{"compound": "cubic perovskite cesium lead bromide", "method": "DFT (r2SCAN)", "remark": "doubtful: it includes the strain energy of another functional's geometry", "total energy with respect to the Pnma structure [meV per atom]": 22.41}
{"compound": "iridium disulfide", "space_group": "Pa3̄", "method": "DFT (r2SCAN)", "remark": "doubtful: it includes the strain energy of another functional's geometry", "total energy with respect to the Pnma structure [meV per atom]": 119.0}